{"compound": "Si", "space_group": "Fd-3m, #227", "system": "Si knock-on, single 15.7 eV recoil event, 4 Si nearest neighbours, 144-atom supercell at 0 K, initial velocity ~3° from [100] and 52° from the vector to one of those neighbours, aimed to miss the Si atom 1.4 Å ahead by 1.9 Å", "method": "r²SCAN molecular dynamics", "remark": "from the last frame, without relaxing", "number of silicon vacancies remaining": 0.00, "number of displaced atoms remaining (interstitial, off-site or antisite)": 2, "number of atoms relocated to another lattice site of their own species": 0.00, "final PKA displacement [Å]": 1.8}